First-principles data

DFT-PBEsol run on tetragonal Ca₄ZrPt₂Ag₂ [I4/mmm] finished: mass per unit volume = 6.76 g/cm3, DOS at EF = 0.59 per eV per atom
r2SCAN+rVV10 run on hexagonal CsRbPt [P6₃/mmc] finished: mass per unit volume = 6.71 g/cm3, ΔE vs. competing phases = 82 meV/atom, atomisation energy per atom = 2.61 eV/atom